Calculated properties

We ran HSE06 on lead bismuth oxyiodide in Cmcm and found that its calculated minimum direct energy gap is 3.23 eV.